First-principles data

C₁₀H₁₈CaO₅ in P1̄ by r2SCAN+rVV10 shifted to the HSE06 gap -> 589 nm refractive index for polarization 58° off the c-axis 1.56, 589 nm refractive index for polarization 42° off the c-axis 1.59, n(589 nm) at 34° from the b axis 1.61
NiIBr in P6₃mc by r2SCAN+U+rVV10 shifted to the HSE06 gap -> refractive index perpendicular to the c axis at 589 nm 2.44, refractive index n_c at 589 nm 2.31
Zr₂TeSe₃ in Cc by r2SCAN+rVV10 shifted to the HSE06 gap -> refractive index n_c at 589 nm 3.67, index of refraction along b at a wavelength of 589 nm 4.21, n(589 nm) for E ⊥ bc 3.55
Zr₃O₃N₂ in Cmc2₁ by r2SCAN shifted to the HSE06 gap -> refractive index n_a at 589 nm 2.26, index of refraction along b at a wavelength of 589 nm 2.41, refractive index n_c at 589 nm 2.34